DFT results

1. tetragonal La2Pd3AuGe4 (P-4m2, #115): r2SCAN meta-GGA absorptive part of the interband relative permittivity at 0.5 eV 57, absorptive part of the interband relative permittivity at 0.75 eV 34, absorptive part of the interband relative permittivity at 1 eV 24, absorptive part of the interband relative permittivity at 1.25 eV 20, absorptive part of the interband relative permittivity at 1.5 eV 17, absorptive part of the interband relative permittivity at 2 eV 12
2. BaAg2SiTe3Se (Cm): r2SCAN+rVV10 mean Ag Bader volume 24.6 Å^3, mean Ba Bader volume 28.5 Å^3, mean Si Bader volume 13.3 Å^3, mean Te Bader volume 38.6 Å^3, mean Se Bader volume 33.4 Å^3